formula & symmetry & system & theory & largest shift of a host atom [Å] \\
\hline
monoclinic ordered Sb2S1.5Se1.5 & Pm & neutral native S interstitial (S_i), 40-atom cell & r2SCAN+D3(BJ) & 0.942 \\
InAl2P3 & I-4m2 & neutral In interstitial, 30-atom cell & DFT (LDA) & 1.583 \\
CsRb3H4 & Pm-3m & neutral Cs interstitial, 32-atom cell & DFT-PBEsol & 2.601 \\
BaTiO3 & Amm2 & neutral H interstitial, 30-atom cell & DFT-PBE & 0.319 \\